Calculated properties

Within PBE0-D3(BJ), the gas-phase reaction MoO2(NH2)2 → MoO2(NH2) + NH2 (remark: not checked against measurements) is found to have a bond dissociation enthalpy at 298 K of 366.8 kJ/mol and a reaction entropy at 298 K and 1 bar of 169 J/(mol K).
the gas-phase reaction HfCl4(py) → HfCl4 + pyridine (py: pyridine) was studied in CCSD(T)//PBE0-D3(BJ) (remark: not checked against measurements), where its bond dissociation enthalpy at 298 K equals 98.6 kJ/mol.
the gas-phase reaction BiMe2(OH) → BiMe2 + OH was studied in CCSD(T)//PBE0-D3(BJ) (remark: not checked against measurements), where its bond dissociation enthalpy at 298 K equals 304.8 kJ/mol.
Within PBE0-D3(BJ), the gas-phase reaction SnI2 → SnI + I (remark: spin-orbit coupling is treated only roughly) is found to have a bond dissociation enthalpy at 298 K of 256.8 kJ/mol and a reaction entropy at 298 K and 1 bar of 113 J/(mol K).
the gas-phase reaction BCl3(NH3) → BCl3 + NH3 was studied in ωB97M(2)//PBE0-D3(BJ) (remark: this method missed its lab check), where its bond dissociation enthalpy at 298 K equals 100.8 kJ/mol.
the gas-phase reaction InMe2Cl → InMe2 + Cl was studied in r2SCAN-D4//PBE0-D3(BJ) (remark: not checked against measurements), where its bond dissociation enthalpy at 298 K equals 418.9 kJ/mol.
Within r2SCAN-D4//PBE0-D3(BJ), the gas-phase reaction TeMeCl → TeMe + Cl (remark: spin-orbit coupling is treated only roughly) is found to have a bond dissociation enthalpy at 298 K of 258.9 kJ/mol.
the gas-phase reaction Ta(SiMe3)Cl4 → TaCl4 + SiMe3 was studied in ωB97M(2)//PBE0-D3(BJ) (remark: not checked against measurements), where its bond dissociation enthalpy at 298 K equals 208.5 kJ/mol.